First-principles data

Calculations on a complex of N replacing O and Al replacing In in bixbyite indium oxide (q = 0, S = 1/2, 6-fold coordinated In site with a mean O–In distance of 2.18 Å, approximate C1 symmetry) with DD-PBE0 on HSE06 geometries yield a spin population summed over all Al atoms of -0.01 electrons, a spin population summed over all In atoms of 0.01 electrons, a spin population summed over all N atoms of 0.82 electrons and a spin population summed over all O atoms of 0.18 electrons.
With PBEsol on HSE06 geometries, we obtain for a complex of H at an interstitial site and Zn replacing Al in alpha-alumina (Q = +2, S = 1, ~C1) a spin population summed over all Al atoms of -0.02 electrons, a spin population summed over all H atoms of 0.00 electrons, a spin population summed over all O atoms of 2.01 electrons and a spin population summed over all Zn atoms of 0.00 electrons.
Calculations on a complex of Zn replacing Al and Zn replacing Al in wurtzite aluminum nitride (+1 charge state, S = 3/2, symmetry close to Cs) with PBEsol on HSE06 geometries yield a spin population summed over all Al atoms of 0.07 electrons, a spin population summed over all N atoms of 2.69 electrons and a spin population summed over all Zn atoms of 0.23 electrons.
With HSE06, we obtain for a complex of C replacing B and Al replacing B in hexagonal boron nitride (q=0, S=1/2, approx. C1, expt. lattice) a spin population summed over all Al atoms of 0.02 electrons, a spin population summed over all B atoms of 0.29 electrons, a spin population summed over all C atoms of 0.54 electrons and a spin population summed over all N atoms of 0.16 electrons.
With r2SCAN on HSE06 geometries, we obtain for a complex of Cu at an interstitial site and Al replacing Hf in m-hafnium oxide (q = +1, S = 1/2, approximately C1 symmetry) a spin population summed over all Al atoms of 0.00 electrons, a spin population summed over all Cu atoms of 0.59 electrons, a spin population summed over all Hf atoms of -0.01 electrons and a spin population summed over all O atoms of 0.41 electrons.
With HSE06, we obtain for Al on Sn's site next to Al on Sn's site in rutile SnO2 (P42/mnm) (charge 0, spin 1, about C1 symmetry) a spin population summed over all Al atoms of -0.02 electrons, a spin population summed over all O atoms of 2.04 electrons and a spin population summed over all Sn atoms of -0.03 electrons.
Calculations on a complex of an O-on-N antisite defect and Al replacing Si in disilicon dinitride oxide (Cmc21) (q = -1, S = 1/2, approximately C1 symmetry) with PBEsol on HSE06 geometries (remark: this charge is never the stable one) yield a spin population summed over all Al atoms of 0.00 electrons, a spin population summed over all N atoms of 0.22 electrons, a spin population summed over all O atoms of 0.14 electrons and a spin population summed over all Si atoms of 0.63 electrons.
Calculations on a complex of a vacant O site and Al replacing La in A-lanthanum oxide (q = +1, S = 1/2, 6-fold coordinated O site with a mean La–O distance of 2.73 Å, approximate Cs symmetry) with HSE06 yield a spin population summed over all Al atoms of 0.01 electrons, a spin population summed over all La atoms of 0.70 electrons and a spin population summed over all O atoms of 0.29 electrons.
With DD-PBE0 on HSE06 geometries, we obtain for a complex of a vacant O site and Al replacing Ge in hexagonal germanium dioxide (q = 0, S = 1/2, approximately C1 symmetry) a spin population summed over all Al atoms of 0.00 electrons, a spin population summed over all Ge atoms of 0.65 electrons and a spin population summed over all O atoms of 0.34 electrons.
With PBEsol on HSE06 geometries, we obtain for a complex of Ta replacing Hf and Al replacing Hf in HZO (Pc) (ferroelectric orthorhombic phase with alternating (001) planes of Hf and Zr, q = +1, S = 1/2, near-C1 symmetry) a spin population summed over all Al atoms of -0.01 electrons, a spin population summed over all Hf atoms of -0.01 electrons, a spin population summed over all O atoms of 1.02 electrons, a spin population summed over all Ta atoms of 0.00 electrons and a spin population summed over all Zr atoms of -0.01 electrons.
With DD-PBE0 on HSE06 geometries, we obtain for Al on Si's site next to F on C's site in 4H-SiC (P63mc) (4H polytype, charge +1, spin 1/2, on the hexagonal site of Si and the quasi-cubic site of C, about Cs symmetry) (remark: this charge is never the stable one) a spin population summed over all Al atoms of 0.02 electrons, a spin population summed over all C atoms of 0.21 electrons, a spin population summed over all F atoms of 0.12 electrons and a spin population summed over all Si atoms of 0.65 electrons.
Calculations on a complex of Li at an interstitial site and Al replacing Si in quartz (silica) (P3221) (q = +1, S = 1/2, approximately C1 symmetry) with r2SCAN on HSE06 geometries (remark: HSE06, which gave the structure, may spread the hole too far) yield a spin population summed over all Al atoms of -0.01 electrons, a spin population summed over all Li atoms of 0.00 electrons, a spin population summed over all O atoms of 1.03 electrons and a spin population summed over all Si atoms of -0.02 electrons.
Calculations on a complex of H at an interstitial site and Al replacing Zr in monoclinic zirconia (q = -1, S = 1/2, approximately C1 symmetry) with r2SCAN on HSE06 geometries (remark: this charge is never the stable one) yield a spin population summed over all Al atoms of 0.00 electrons, a spin population summed over all H atoms of 0.01 electrons, a spin population summed over all O atoms of 0.29 electrons and a spin population summed over all Zr atoms of 0.70 electrons.
Calculations on a complex of a substitutional N impurity and a substitutional Al impurity in cubic diamond (carbon) (-1 charge state, S = 1/2, symmetry close to Cs) with DD-PBE0 on HSE06 geometries yield a spin population summed over all Al atoms of 0.00 electrons, a spin population summed over all C atoms of 0.79 electrons and a spin population summed over all N atoms of 0.21 electrons.